Calculated properties

Q: What does r2SCAN give for HfGeO$_{4}$ (hafnium germanate) (I4$_{1}$md, tetragonal)?
A: The electron band mass is 0.36 m0.

Task: estimate the PBEsol result for RuSiW (F$\bar{4}$3m, cubic).
Answer: bulk elastic modulus 244 GPa